- In1 Pt1 Zr1 (space group F-43m), neutral Pt on the In site, 24-atom supercell, referenced to the pure elements: SCAN+rVV10 (remark: doubtful: it includes the strain energy of another functional's geometry) formation enthalpy 0.85 eV
- N3 Sc1 Y2 (space group Cmc21): MACE-MPA-0 (machine-learned potential) (remark: doubtful) formation energy -1.69 eV/atom
- C1 Hf3 N2 Nb1(100) surface (space group I4mm), film thickness 6.7 Å: r2SCAN meta-GGA DOS near E_F (about ±0.2 eV) 0.417 states/eV per atom
- Ge1 S2 (space group P42/nmc), Cu atom occupying a Ge lattice site, sublattice concentration 1/8: rev-vdW-DF2 calculated widest band gap in the vicinity of the Fermi level 0.738 eV, calculated HOMO-LUMO energy gap ΔE_HL 0.000 eV; vs observed: undoped Ge1 S2 (phase not stated): band gap = 3.4 eV
- Al1 Ba2 Zn7 (space group P-4m2): v2-sregTM DOS near E_F (about ±0.4 eV) 0.610 states/eV per atom
- Cd1 Sb2 Sr2(010) surface (space group Cmc21), film thickness 8.8 Å: r2SCAN meta-GGA ionization potential 3.07 eV
- Ca1 N6 (space group Fddd), As atom occupying a N lattice site (2-fold site), sublattice concentration 1/36: HSE06 hybrid DFT lattice parameter a 6.004 angstrom, unit-cell parameter b 11.14 angstrom, c-axis length 11.52 angstrom, mean distance between the dopant and its 2 nearest neighbours 1.624 angstrom, atomic volume change ΔΩ/Ω_0 2.319 %
- Al1 Y2 Zn1 (space group Amm2): r2SCAN meta-GGA lattice parameter a 4.390 angstrom, unit-cell parameter b 3.851 angstrom, c-axis length 11.44 angstrom